1. Nb$_{0.6}$Si$_{0.4}$O$_{2.3}$ in contact with GaN: r2SCAN (remark: a learned potential made the glass) insulator density 3.179 g/cm³, insulator's optical permittivity 3.194
2. amorphous Ti0.7Si0.3O2 on monolayer MoS2: r2SCAN (remark: a learned potential made the glass; this method failed its lab check) insulator density 2.544 g/cm³, insulator's optical permittivity 3.260
3. amorphous Ti0.8Al0.2O1.9 on monolayer MoSe2: r2SCAN (remark: a learned potential made the glass; this method failed its lab check) insulator density 3.165 g/cm³, insulator's optical permittivity 4.156
4. AlN$_{0.6}$O$_{0.6}$ in contact with Si$_3$Ge: r2SCAN (remark: a learned potential made the glass; this method failed its lab check) insulator density 3.007 g/cm³, insulator's optical permittivity 3.534
5. Al$_{0.8}$Hf$_{0.2}$O$_{1.6}$ in contact with Si: r2SCAN (remark: a learned potential made the glass; this method failed its lab check) insulator density 4.668 g/cm³, insulator's optical permittivity 3.088
6. Sc$_{0.9}$Ca$_{0.1}$O$_{1.45}$ in contact with 4H-SiC: r2SCAN (remark: a learned potential made the glass) insulator density 3.624 g/cm³, insulator's optical permittivity 4.092
7. amorphous Ba0.8Be0.2O1 on GaN: r2SCAN (remark: a learned potential made the glass) insulator density 4.973 g/cm³, insulator's optical permittivity 3.482
8. Ti$_{0.7}$Al$_{0.3}$O$_{1.85}$ in contact with GaN: r2SCAN (remark: a learned potential made the glass) insulator density 3.023 g/cm³, insulator's optical permittivity 3.773
9. Al$_{0.7}$Ca$_{0.3}$O$_{1.35}$ in contact with 3C-SiC: r2SCAN (remark: a learned potential made the glass; this method failed its lab check) insulator density 2.845 g/cm³, insulator's optical permittivity 2.716
10. Ti$_{0.9}$Zr$_{0.1}$O$_{1.71}$N$_{0.19}$ in contact with SiGe: r2SCAN (remark: a learned potential made the glass; this method failed its lab check) insulator density 3.597 g/cm³, insulator's optical permittivity 5.009
11. SrO in contact with Si: r2SCAN (remark: a learned potential made the glass; this method failed its lab check) insulator density 4.264 g/cm³, insulator's optical permittivity 3.365
12. ScN$_{0.14}$O$_{1.29}$ in contact with InAlAs$_2$: r2SCAN (remark: a learned potential made the glass; this method failed its lab check) insulator density 3.642 g/cm³, insulator's optical permittivity 4.440